DFT results

1. tetragonal silver(II) oxide [P4_2/mmc, no. 131]: BEEF-vdW wavenumber of the lowest-lying optical phonon at the Brillouin zone centre (negative if imaginary) 112.1 1/cm
2. LiTiRhSi [F-43m]: PBEsol on HSE06 bands + SOC one-third of the trace of the electron mobility tensor at 300 K 114.8 cm²/Vs, Tr(μh)/3 at T = 300 K 23.19 cm²/Vs
3. tetragonal SnGe5 [P-4m2, no. 115]: PET-OMAD-S (machine-learned potential) orientation-averaged phonon thermal conductivity at 300 K 12.98 W m⁻¹ K⁻¹, 300 K lattice thermal conductivity (LTC) transverse to the c axis 14.91 W m⁻¹ K⁻¹, lattice thermal conductivity κL along c at 300 K 9.104 W m⁻¹ K⁻¹, direction-averaged lattice contribution to the thermal conductivity at 300 K with every element isotopically pure 13.80 W m⁻¹ K⁻¹
4. In2Al5As6Sb [R3m], -2.25% biaxial strain in the (0001) plane: r²SCAN+D3(BJ) mean atomic volume 24.1 Å³/atom